PBEsol predicts that MnFe3 (C2/m) (+1.5% uniaxial strain along [100]) has a DOS within ~0.2 eV of EF of 1.609 states/eV per atom and an average band velocity magnitude at EF of 2.933 10⁵ m/s.

LDA predicts that Sn3Ge4Si3 (Cm) has a DOS within ~0.2 eV of EF of 0.047 states/eV per atom.

PBE predicts that AgCu3Co2Sn2 (Amm2) has a DOS within ~0.2 eV of EF of 0.702 states/eV per atom, a spin polarization P close to the Fermi level of -33.54 % and a maximum local spin moment of 0.879 μB.

WC gives LaBiFe2O6 (R32) (no spin) a DOS within ~0.2 eV of EF of 1.202 states/eV per atom.

LDA predicts that CuGeO2 (P4/nmm) has a DOS within ~0.2 eV of EF of 0.310 states/eV per atom.

WC gives InS (Fm-3m) a DOS within ~0.2 eV of EF of 0.486 states/eV per atom and an average band velocity magnitude at EF of 7.903 10⁵ m/s.

PBEsol gives Ti4InAlN2 (P-6m2) (-1.2% biaxial strain in the (11-20) plane) a DOS within ~0.2 eV of EF of 0.475 states/eV per atom, a total energy per atom referenced to zero strain of 4.331 meV/atom and an avg. in-plane stress (+ = tension) of -4.219 GPa.

PBE gives a sheet of VSnS2Se2 (+1.5% uniaxial strain in its plane, at right angles to a shortest lattice vector, other dimensions held) a DOS within ~0.2 eV of EF of 0.509 states/eV per atom, a spin polarization P close to the Fermi level of 60.19 %, a maximum local spin moment of 0.912 μB, a total energy per atom referenced to zero strain of 1.546 meV/atom and a uniaxial stress (tension positive) of 0.968 N/m.